Calculated properties

[transition-state theory on rev-vdW-DF2 with r2SCAN+rVV10's prefactor] single Al adatom on Si(100)-(2×1), with one OH and one H on each dimer, and every OH on the same side of the row (remark: the same calculation in r2SCAN+rVV10 missed its lab check on barriers; the adatom is only metastable, as it can react with the surface): hopping rate per path in the second easiest direction at 25 °C = 0.39 s⁻¹, hopping rate per path in the second easiest direction at 100 °C = 190 s⁻¹, hopping rate per path in the second easiest direction at 250 °C = 240000 s⁻¹, hopping rate per path in the second easiest direction at 400 °C = 1.2e+07 s⁻¹
[transition-state theory on r2SCAN+rVV10 with PBEsol's prefactor] lone Hf ad-atom on Rh(110) (remark: this method missed its lab check on barriers; the adatom is metastable, as it's lower once it enters or rearranges the surface; the slab's magnetism may be an artefact): hopping rate per path in the second easiest direction at 25 °C = 5.3e-19 s⁻¹, hopping rate per path in the second easiest direction at 100 °C = 6.7e-13 s⁻¹, hopping rate per path in the second easiest direction at 250 °C = 6e-06 s⁻¹, hopping rate per path in the second easiest direction at 400 °C = 0.043 s⁻¹
[transition-state theory on PBEsol with r2SCAN+rVV10's prefactor] lone Rh ad-atom on W(100) (remark: the same calculation in r2SCAN+rVV10 missed its lab check on barriers): hopping rate per path in the second easiest direction at 25 °C = 2.9e-10 s⁻¹, hopping rate per path in the second easiest direction at 100 °C = 7.1e-06 s⁻¹, hopping rate per path in the second easiest direction at 250 °C = 0.70 s⁻¹, hopping rate per path in the second easiest direction at 400 °C = 410 s⁻¹